Calculated properties

| compound | symmetry | system | theory | result |
|---|---|---|---|---|
| T′-La2CuO4 | I4/mmm | Au substituting for Cu, 1 in 5 | rMS-RPBEl | density of states within about 0.4 eV of the Fermi level 0.108 states/eV per atom |
| La-Pd compound La₃Pd | Cmcm, #63 | - | DFT-LDA | density of states within about 0.4 eV of the Fermi level 1.383 states/eV per atom |
| ordered HfS₀.₂₅Se₀.₂₅Te₁.₅ | Pm, #6 | neutral O interstitial defect, 24-atom cell | rVV10 | density of states within about 0.4 eV of the Fermi level 0.293 states/eV per atom |
| Ca2TiPt3Si4 | C222 | Cu substituting for Pt (4-fold site), 1 in 9 | BEEF-vdW | density of states within about 0.4 eV of the Fermi level 0.465 states/eV per atom |
| InBP₂ | P3m1, #156 | - | r2SCAN meta-GGA | density of states within about 0.4 eV of the Fermi level 0.100 states/eV per atom |
| Sc-Ru-Sn compound ScRu₄Sn₆ | I4̄2m, #121 | - | DFT-LDA | density of states within about 0.4 eV of the Fermi level 0.592 states/eV per atom |
| yttrium copper silicide YCuSi | P4/nmm, #129 | - | HSE06 hybrid DFT | density of states within about 0.4 eV of the Fermi level 0.249 states/eV per atom |
| Zr2Pt9Sn | P4/mmm | Cu substituting for Pt (site 2 of 4), 1 in 18 | r2SCAN meta-GGA | density of states within about 0.4 eV of the Fermi level 0.269 states/eV per atom |
| lanthanum copper aluminum silicide La₃CuAl₃Si₂ | P31m, #157 | - | HSE03 | density of states within about 0.4 eV of the Fermi level 0.390 states/eV per atom |
| La-Ir-Zn compound LaIr₄Zn₈ | C2/m, #12 | Hg at the Zn position (next to 4 Ir and 6 Zn), 1 in 16 | DFT (PBEsol) | density of states within about 0.4 eV of the Fermi level 0.440 states/eV per atom |
| L12 Fe3Pt | Pm-3m | Cu substituting for Fe, 1 in 24 | vdW-DF2 | density of states within about 0.4 eV of the Fermi level 1.044 states/eV per atom; spin polarisation near the Fermi level -46.18 %; net spin moment of the cell 63.6 μB; largest spin moment on one atom 2.633 μB |
| sodium barium tantalum oxide NaBa₂Ta₃O₉ | P3̄m1, #164 | - | rev-vdW-DF2 | density of states within about 0.4 eV of the Fermi level 0.196 states/eV per atom |
| V3SnO8 | P2 | - | DFT (PBEsol) | density of states within about 0.4 eV of the Fermi level 0.438 states/eV per atom; spin polarisation near the Fermi level 87.80 %; largest spin moment on one atom 0.945 μB |
| hafnium niobium nitride HfNbN₂ | P6̄m2, #187 | neutral C interstitial defect, 48-atom cell | HSE12s | density of states within about 0.4 eV of the Fermi level 0.232 states/eV per atom |
| lanthanum indium gallium germanide La₆In₂GaGe | F222, #22 | - | HSE03 | density of states within about 0.4 eV of the Fermi level 0.697 states/eV per atom |
| TiMoSiC₃ | P3m1, #156 | - | DFT (PBEsol) | density of states within about 0.4 eV of the Fermi level 0.235 states/eV per atom |